DFT results

Formula; Case; Method; Remark; Quadrupole coupling C_Q of ¹⁷O [MHz]
InGaZnO4 (amorphous, quench rate = 3 K/ps); "O atom (bonded to 2 In and 2 Ga; 3.37 Å from the defect) at interstitial H (charge +1; as a hydroxyl; nearest metals Ga at 2.5 Å, Zn at 2.7 Å, Zn at 2.7 Å, In at 2.8 Å and Zn at 2.8 Å)"; LAK on r2SCAN geometries; "such values missed their lab check; a learned potential made the glass"; -1.84
amorphous multicomponent oxide with In, Ga and Zn cations in a mole ratio of 1:1:2; O atom (bonded to 1 Ga and 3 Zn at 1.87 to 2.23 Å), defect-free, quenched sample 1; LAK on r2SCAN geometries; "such values missed their lab check; a learned potential made the glass"; -2.92